Calculated properties

Task: estimate the DFT-r2SCAN result for a La3SnO6(0001) slab (space group R-3, rhombohedral) (terminated by a half-occupied layer of Sn, with 3 O beneath, from the bulk band edges).
Answer: valence band maximum below the vacuum level 3.98 eV

Q: What does DFT-r2SCAN give for a Re3S4Br(001) slab (space group P2_1/c, monoclinic) (S-terminated, with ReS2 beneath, from the bulk band edges)?
A: The valence band maximum below the vacuum level is 6.13 eV.

Task: estimate the DFT-HSE06 result for a Cd2ZnS3(100) slab (space group Imm2, orthorhombic) (Cd2ZnS3-terminated, with Cd2ZnS3 beneath, from the bulk band edges).
Answer: valence band maximum below the vacuum level 6.63 eV

Task: estimate the r2SCAN+rVV10 result for a BiSe2(31-2) slab (space group C2/m, monoclinic) (Se-terminated, with Se, Se and Bi beneath, from the bulk band edges).
Answer: valence band maximum below the vacuum level 5.14 eV

Task: estimate the DFT-HSE06 result for the (100) surface of Ba2ZnSe3 (space group Pnma) (ending in half a plane of Ba over Se, from the bulk band edges).
Answer: valence band maximum below the vacuum level 4.91 eV

Q: What does DFT-HSE06 give for the (110) surface of Al10Ge2O19 (space group Cmc21) (ending in AlO2 over AlO, AlO2 and AlO2, from the bulk band edges)?
A: The valence band maximum below the vacuum level is 7.78 eV.

Q: What does DFT-r2SCAN give for a CaZnO2(100) slab (space group Pnma, orthorhombic) (O-terminated, with CaZn beneath, from the bulk band edges)?
A: The valence band maximum below the vacuum level is 7.11 eV.

Task: estimate the r2SCAN+U+rVV10 result for a CrBr2(100) slab (space group C2/m, monoclinic) (Br-terminated, with Cr beneath, from the bulk band edges).
Answer: valence band maximum below the vacuum level 6.01 eV